Task: estimate the PBE0-D3(BJ)//ωB97X-D3(BJ) result for the reaction HfCl3(OCH2CF3)(g) + e⁻ → HfCl3⁺(g) + OCH2CF3(g) + 2e⁻ (remark: not checked against measurements).
Answer: thermochemical threshold energy at 0 K 12.95 eV

Task: estimate the PBE0-D3(BJ)//ωB97X-D3(BJ) result for the gas-phase dissociation CoCl2(NMe3) → CoCl2 + NMe3 (remark: not checked against measurements).
Answer: bond dissociation energy at 0 K 1.30 eV

Q: What does r2SCAN give for a Zn atom (bonded to 4 O at 1.88 to 2.08 Å) (the lower in coupling of 2 such) in amorphous In-Zn oxide (In:Zn = 1:5) (defect-free, quenched sample 1) (remark: such values missed their lab check; a learned potential made the glass)?
A: The quadrupole coupling C_Q of ⁶⁷Zn is -30.0 MHz and the field-gradient asymmetry η is 0.83.

Q: What does optB88-vdW//rev-vdW-DF2 give for the splitting of surface-bound Ta(HBr)(NH2)Br2 into surface-bound Ta(NH2)Br2 and HBr on the nitrogen-terminated (10-11) face of the epsilon phase of TaN (remark: the same calculation in rev-vdW-DF2 missed its lab check; only an estimate, as no saddle converged; the top lies below the separated reactants or products)?
A: The activation barrier from the adsorbed reactant is -0.06 eV.

Task: estimate the r2SCAN-D4/SMD//B3LYP-D4 result for Si–O bond cleavage by H2O in the hafnium silicate cluster Si(OH)3-OHf(OH)3 in aqueous solution (3 further explicit waters, in pure water, associative path) (remark: this method missed its lab check; the metal has fewer neighbors than in many solids, so may react far more easily than its film; the metal may hold too few waters; forms with a further bridge, which can be much lower, were left out).
Answer: Gibbs energy barrier at 25 °C (largest rise from the reactants or any minimum reached first) 70.4 kJ/mol and log10 of the Eyring rate per bond in s⁻¹ (25 °C, in pure water) 0.5

Task: estimate the r2SCAN result for H(i)-H(i) in cuprite Cu2O (charge 0, atom: Cu with 1 H at 1.56 Å, 1 O at 1.86 Å and 1 Cu at 2.44 Å, 1.6 Å from the defect).
Answer: Bader charge of Cu (ground state) 0.34 e and change in the Bader charge of Cu (from the perfect crystal) -0.21 e

Task: estimate the ωB97X-D3(BJ) result for gaseous GeH3⁺ (singlet, cation of: germyl radical).
Answer: zero-point energy 0.584 eV

Q: What does RPBE give for a near-interface Si dangling-bond defect (two Ge neighbors, one O neighbor) in HfO2/SiO2/strained Si0.75Ge0.25(001) (lattice-matched in plane to Si) (0.4 Å into the Si0.75Ge0.25 from interface 4, the lower (001) face of Si0.75Ge0.25 against SiO2, total charge 0, reaction: Si-H + NH3 → Si-NH2 + H2) (remark: one path at one site in one model; the products have a lower arrangement; not checked against measurements)?
A: The reverse barrier is 1.25 eV and the reaction energy (final less initial state) is 1.30 eV.

Task: estimate the PBEsol (partly with r2SCAN force constants) + T-matrix and Boltzmann transport result for the Zn(Ga) defect in beta-Ga2O3 (tetrahedral Ga site, charge -1, no free-carrier scattering, 1e20 defects/cm³, averaged over directions) (remark: the same calculation in r2SCAN missed its lab check on dopants that give free carriers).
Answer: lattice thermal conductivity at 300 K (with only the defect's mass change) 17.0 W/(m K)

Q: What does r2SCAN+rVV10 give for Y replacing Ga at the 180° (10-10) DW in wurtzite-phase GaN (the zigzag inversion boundary IDB*, charge 0, one defect per 99 Å² of wall) (remark: not checked against measurements)?
A: The binding energy to the wall (positive if they attract) is 0.155 eV and the size of its energy difference between the two domains is 0.000 eV.

Q: What does r2SCAN with semicore states give for an O atom (bonded to 3 In and 1 Zn at 2.07 to 2.22 Å) in non-crystalline In–Ga–Zn oxide with [In]:[Ga]:[Zn] = 5:1:6 (defect-free, quenched sample 3) (remark: such values missed their lab check; a learned potential made the glass)?
A: The quadrupole coupling C_Q of ¹⁷O is 2.96 MHz.

Q: What does RPBE//r2SCAN+rVV10 give for the etch step (*O)3SiH + HCl(g) → (*O)2SiHCl + *OH (HCl breaking the Si-O back bond) on α-cristobalite SiO2(101) at a single-silanol coverage of 4.9 groups/nm² (1.63 nm² cell) (remark: not checked against measurements)?
A: The adsorption energy before reaction (negative if bound) is -0.17 eV, the reaction energy (from the separated reactants to the product) is 1.17 eV and the reaction energy (from the separated reactants to the product, at the best site found) is 0.50 eV.